{"formula": "HfMoN₂", "sg": "P6̄m2", "case": "(112̄0) slab, 5.9 Å thick", "xc": "DFT-PBE", "D(E) averaged from about 0.2 eV below to about 0.2 eV above E_F [states/eV per atom]": 0.608}
{"formula": "PtNiSi₂", "sg": "Pmn2₁", "xc": "DFT-PBEsol", "D(E) averaged from about 0.2 eV below to about 0.2 eV above E_F [states/eV per atom]": 0.269}
{"formula": "tungsten digermanide", "sg": "I4/mmm", "xc": "DFT-PBEsol", "D(E) averaged from about 0.2 eV below to about 0.2 eV above E_F [states/eV per atom]": 0.281, "average band velocity magnitude at E_F [10⁵ m/s]": 4.652}
{"formula": "NiAs-type scandium monotelluride", "case": "(101̄0) slab, 3.5 Å thick", "xc": "DFT-PBE", "D(E) averaged from about 0.2 eV below to about 0.2 eV above E_F [states/eV per atom]": 1.017}
{"formula": "CsNaAu₂", "sg": "P4/mmm", "case": "(110) slab, 11.1 Å thick", "xc": "DFT-PBEsol", "D(E) averaged from about 0.2 eV below to about 0.2 eV above E_F [states/eV per atom]": 0.090}
{"formula": "4H-metallic silver", "sg": "P6₃/mmc", "case": "(0001) slab, 7.0 Å thick", "xc": "WC", "remark": "doubtful: the k-mesh, or the interpolation on it, may be too coarse", "D(E) averaged from about 0.2 eV below to about 0.2 eV above E_F [states/eV per atom]": 0.310}
{"formula": "Ni₂AuSn", "sg": "Cmcm", "case": "(001) slab, 6.4 Å thick", "xc": "vdW-DF-cx", "D(E) averaged from about 0.2 eV below to about 0.2 eV above E_F [states/eV per atom]": 0.655}
{"formula": "NiCu₄Al₅", "sg": "Cm", "case": "(010) slab, 6.1 Å thick", "xc": "DFT-PBEsol", "remark": "doubtful", "D(E) averaged from about 0.2 eV below to about 0.2 eV above E_F [states/eV per atom]": 0.491}
{"formula": "1T-titanium(IV) selenide", "case": "2D sheet, 2-layer stack", "xc": "DFT-PBE", "D(E) averaged from about 0.2 eV below to about 0.2 eV above E_F [states/eV per atom]": 0.279}
{"formula": "Fe₂PtNi", "sg": "Pmmm", "case": "(110) slab, 6.4 Å thick", "xc": "DFT-PBEsol", "D(E) averaged from about 0.2 eV below to about 0.2 eV above E_F [states/eV per atom]": 0.862, "electron spin polarization in an energy window around E_F [%]": -66.86, "highest spin magnetic moment among all atomic sites [μ_B]": 2.854}
{"formula": "indium metal", "sg": "Im3̄m", "xc": "PBEsol+SOC", "D(E) averaged from about 0.2 eV below to about 0.2 eV above E_F [states/eV per atom]": 0.470, "average band velocity magnitude at E_F [10⁵ m/s]": 14.33}
{"formula": "PbSnSb₂", "sg": "P6̄m2", "case": "(112̄0) slab, 7.7 Å thick", "xc": "DFT-PBE", "remark": "doubtful", "D(E) averaged from about 0.2 eV below to about 0.2 eV above E_F [states/eV per atom]": 0.597}